Computed values

amorphous In-Ga-Zn oxide (In:Ga:Zn = 3:1:2), In atom (neighbours O at 2.15, 2.16, 2.20, 2.26 and 2.27 Å; H at 1.78 Å; nearest metal Ga at 3.13 Å; 1.78 Å from the defect) at interstitial H (charge -1; as H on metal; nearest metals In at 1.8 Å, Zn at 1.8 Å, In at 2.8 Å, Zn at 2.8 Å and Zn at 3.0 Å); HSE06 ΔSCF on r²SCAN geometries (remark: not checked against measurements; a learned potential made the glass; usually not the lowest form at this charge; includes a lasting rearrangement of the glass; without the cell's charged background, about 0.2 eV higher per unit of positive charge); core-level In 3d binding-energy shift (relative to its element's mean in the defect-free film) -0.21 eV
ordered Sc0.125Al0.875N in Cm, #8, beryllium at the scandium position (Be_Sc), atomically ordered alloy; r²SCAN with HSE06 band edges + a polaron self-interaction correction (remark: the host's gap may be too narrow; this method missed its lab check); transition level above valence band (0/-1) 1.52 eV; transition level below conduction band (0/-1) 3.82 eV
Cu (copper) in Fm-3m, #225, unsupported 0.72-nm-thick nanosheet with (100) faces, made, 4 atomic layers thick, top surface covered by an ordered nitrogen overlayer at 7.8 atoms nm⁻²; RPBE on rescaled r²SCAN geometries (remark: not checked against measurements); adsorption energy per N atom (against ½ N2, negative if bound, without zero-point energy) 0.56 eV
amorphous phase of In-Ga-Zn-O with 2:1:2 cation stoichiometry, H atom (of a hydroxyl; nearest O at 0.971 and 2.15 Å; its O has Ga at 2.02 Å (which has 5 O), Ga at 2.02 Å (5 O), Zn at 2.29 Å (5 O)) at interstitial H (charge -1; as a hydroxyl; nearest metals Ga at 2.5 Å, Ga at 2.6 Å, Zn at 2.7 Å, Zn at 2.7 Å and Zn at 3.0 Å); LAK on r²SCAN geometries (remark: such values missed their lab check, which had only other elements; a learned potential made the glass; it may ionize in a larger cell; metals trap two of the electrons, and in HSE06 such forms are almost never as stable as charge +1; includes a lasting rearrangement of the glass); quadrupole coupling C_Q of ²H 0.279 MHz; field-gradient asymmetry η 0.07
Ru_4 on clean TiC(100); r²SCAN+rVV10 (remark: this method missed its lab check; reactions weren't searched for, so a lower one may exist); energy of a form that breaks surface bonds, relative to the lowest intact form 1.93 eV
cubic diamond (carbon), substitutional aluminum dopant (Al_C), charge +1, spin 1, about C3v symmetry, nucleus: C with 4 C at 1.50 to 1.56 Å, 1.5 Å from the atom with the most spin, mean of 6 alike; HSE06 hybrid DFT (remark: probably depends on the cell's size); principal ¹³C hyperfine value (smallest in size) -0.03 MHz; principal ¹³C hyperfine value (middle in size) -4.82 MHz; principal ¹³C hyperfine value (largest in size) -6.09 MHz; core-polarization part of the isotropic ¹³C hyperfine coupling -1.79 MHz
YAl3N4 in Cm, #8, arsenic at the nitrogen position (As_N), chemically ordered alloy, 2a site, 4 Al neighbors, mean bond length 2.02 Å; HSE06 hybrid DFT (remark: a lower state may be missing; a charge may not be stable; the carriers may be the host's own; the host's gap may be too narrow); transition level above valence band (+4/+3) 0.07 eV; transition level below conduction band (+4/+3) 3.67 eV
GaN (wurtzite), Zr content 6.25% of cation sites, compensating cation vacancies 2.08% of cation sites, zero stress, one Ga44Zr3N48 SQS supercell, best unconstrained minimum-energy path found for switching 48 f.u.; r²SCAN+rVV10 (remark: not checked against measurements); switching barrier 103.0 meV per formula unit
CuAu-ordered Ga0.5Al0.5As, potassium interstitial (K_i), atomically ordered alloy; HSE06 hybrid DFT (remark: this charge state isn't settled); distance from the K atom to its nearest neighbour, As (charge -1) 2.87 Å
slab model of the monoclinic HfO2 (011) surface (P21/c, free-standing, 8 cation layers), HF adsorbed on both faces, 3 per 37 Å² on each; r²SCAN+rVV10 (remark: not checked against measurements); mean bond length in cation layer 1 (counted from the surface, mean of both faces) 2.096 Å; mean bond length in cation layer 2 (counted from the surface, mean of both faces) 2.111 Å; mean bond length in cation layer 3 (counted from the surface, mean of both faces) 2.122 Å; mean bond length in cation layer 4 (counted from the surface, mean of both faces) 2.119 Å
bare, unpassivated (001) surface of the C54 polymorph of TiSi2, C atom (bonded to 3 H and Al, and to Ti of the surface) of intact adsorbed AlMe2Cl, areal coverage of 0.64 per square nanometer; r²SCAN+rVV10 (remark: the thin slab distorts; the surface is metastable, as it has a lower form; at best metastable, as a reacted form is lower); shortest bond length C-H 1.09 Å; longest bond length C-H 1.11 Å; bond length C-Al 2.03 Å; bond length C-Ti (to the surface) 2.48 Å; height above the adsorbate-free surface's top heavy atom 2.5 Å
the reaction Ir(EtCp)(chd)* + O* → Ir(cyclo[CH2CHCHCHCHCH])(EtCp)* + OH* on Ir(211), chd: 1,3-cyclohexadiene; rev-vdW-DF2 (remark: this method puts whole depositions too far uphill); reaction energy (each species adsorbed separately) -1.01 eV
Si3Ge (P-4m2) with Bi on 2.08% of the Si sites (7.5×10²⁰ cm⁻³), ordered alloy, periodic array of neutral dopants, site beside 2 Si and 2 Ge, at the undoped r2SCAN lattice, site symmetry mm2, no spin-orbit coupling; TASK on r²SCAN geometries (remark: not checked against measurements; another form is close in energy, and other methods may prefer it); band velocity relative to the undoped band's (corrected for the array's band folding, at the Fermi surface) 0.98; spectral weight kept by the unfolded band (at the Fermi surface) 80 %; share of the band on Bi (at the Fermi surface) 8.5 %; share of the band on the replaced atom before doping (at the Fermi surface) 1.5 %
the gas-phase ion-pair formation e⁻ + ZnMe(NHtBu) → ZnMe⁻ + NHtBu⁺ (rearranged) + e⁻; r²SCAN-D4//ωB97X-D3(BJ) (remark: not checked against measurements); thermochemical threshold energy at 0 K 7.49 eV
180° domain wall parallel to (10-10) in Al0.500Zn0.250Ti0.250N (wurtzite, P6_3mc), IDB* zigzag wall, one random alloy configuration, 216-site supercell; HSE06 on r²SCAN+rVV10 geometries (remark: not checked against measurements); wall energy 172 mJ/m²; mean barrier for the wall to move one step, held flat 305 mJ/m²
amorphous InGaZnO4 quenched at 3 K/ps, O atom (neighbours Ga at 1.94 Å (which has 5 O), Zn at 2.00 Å (4 O), Zn at 2.00 Å (4 O), Ga at 2.05 Å (4 O); 2.39 Å from the defect) at interstitial H (charge -1; as H on metal; nearest metals Ga at 1.7 Å, Zn at 1.9 Å, Ga at 2.4 Å, Ga at 2.6 Å and Ga at 3.2 Å); HSE06 ΔSCF on r²SCAN geometries (remark: not checked against measurements; a learned potential made the glass; usually not the lowest form at this charge; without the cell's charged background, about 0.2 eV higher per unit of positive charge); core-level O 1s binding-energy shift (relative to its element's mean in the defect-free film) -0.29 eV
MgO (magnesium oxide) in Fm-3m, #225, hydrogen at the oxygen position (H_O), [defect] = 1×10²⁰ cm⁻³, q = +1, ignoring scattering from mobile carriers; PBEsol (partly with r²SCAN force constants) + T-matrix and Boltzmann transport (remark: the same calculation in r2SCAN missed its lab check on dopants that give free carriers; the defect's scattering is probably a little low); reduction of the lattice thermal conductivity at 300 K 10 %; added thermal resistivity at 300 K 2.1 m K/kW
amorphous In2O3, O atom (bonded to 4 In; 2.78 Å from the defect) at an O vacancy holding one H (charge +1; as H on metal; the missing O was bonded to 3 In; nearest metals In at 1.9 Å, In at 2.0 Å, In at 2.9 Å, In at 3.6 Å and In at 3.7 Å); r2SCAN meta-GGA (remark: such values missed their lab check; a learned potential made the glass); quadrupole coupling C_Q of ¹⁷O 2.79 MHz; field-gradient asymmetry η 0.85
amorphous SiO2 with 4.1 OH per nm², reaction O-H* + O-SiPh(OMe)2* → (O)2SiPh(OMe)* + MeOH (later ligand exchange; following O-H* + SiPh(OMe)3 → O-SiPh(OMe)2* + MeOH; the grafted Si is bonded to one O of the surface), 1.45 nm² cell; ωB97M-V//r²SCAN+rVV10 (remark: r2SCAN+rVV10 missed its lab check on barriers; a lower path may exist; may be largely strain; one patch of a glass that a learned potential made); activation barrier 1.88 eV; reverse barrier (from the adsorbed products) 0.88 eV
amorphous InGaO_x (In/Ga = 1/1), O atom (bonded to 4 In; 3.32 Å from the defect) at interstitial H (charge +1; as a hydroxyl; nearest metals Ga at 2.5 Å, Ga at 2.7 Å, In at 2.7 Å, In at 2.7 Å and Ga at 2.8 Å); HSE06 on r²SCAN geometries (remark: such values missed their lab check; a learned potential made the glass); quadrupole coupling C_Q of ¹⁷O 1.83 MHz
zeta′-Au5Sn, at the r2SCAN equilibrium geometry; LAK + Boltzmann transport with a constant relaxation time (remark: the same calculation in r2SCAN missed its lab check on Hall coefficients for a constant mean free path; the mean Hall coefficient's sign depends on the scattering that is assumed); ordinary weak-field Hall coefficient at 295 K (negative if electron-like) (field along a) -1.27 ×10⁻¹⁰ m³/C; ordinary weak-field Hall coefficient at 295 K (negative if electron-like) (field along c) -0.123 ×10⁻¹⁰ m³/C; ordinary weak-field Hall coefficient at 295 K (negative if electron-like) (averaged over directions) -0.887 ×10⁻¹⁰ m³/C
third transition state in the aqueous cleavage of the Zr-O bond of Zr(OH)2F-OZr(OH)3 (a cluster model of ZrO2) by HF with H3O⁺, 3 further explicit waters, etchant at 1 mol/L, its parts already together, a path on which the metal first binds the new group; at this point: 2 H transfers; ωB97M-V/SMD//B3LYP-D4; Zr-O Wiberg bond order (bond to the leaving group) 0.33; intrinsic atomic orbital charge on the central Zr 1.84 e; intrinsic atomic orbital charge on the leaving O -0.77 e
*CH3CCH2 → *CH2CCH2 + *H on NiSi2(111) (Si-terminated); r²SCAN+rVV10//rev-vdW-DF2 (remark: the same calculation in rev-vdW-DF2 missed its lab check); activation barrier from the adsorbed reactant 1.01 eV
amorphous phase of In-Ga-Zn-O with 4:2:3 cation stoichiometry, Ga atom (bonded to 5 O; 3.82 Å from the defect) at an O vacancy holding two H (charge +2; as one H on metal and a hydroxyl; the missing O was bonded to 3 In and 1 Zn; nearest metals In at 2.0 Å, Zn at 2.1 Å, In at 2.3 Å, In at 2.7 Å and Ga at 3.1 Å); HSE06 on r²SCAN geometries (remark: such values missed their lab check; a learned potential made the glass); quadrupole coupling C_Q of ⁷¹Ga 7.3 MHz